Simulation summary

r2SCAN+U and HSE06 predicts that F11Mn6O [No. 8] (remark: signs depend on the cell's orientation) has a piezo coefficient d11 of -0.6 pC/N, a piezo coefficient d12 of 1.2 pC/N, a piezo coefficient d13 of -0.7 pC/N, a piezo coefficient d15 of -2.9 pC/N, a piezo coefficient d24 of -2.7 pC/N and a piezo coefficient d26 of 3.5 pC/N.
DFT-r2SCAN predicts that ScSbO4 [Cmmm] has a square root of the a-axis mean-square displacement of O at 298 K of 0.073 Å, an rms vibrational amplitude of O in the b direction at 298 K of 0.081 Å and an rms thermal displacement of O atoms parallel to c at 298 K of 0.064 Å.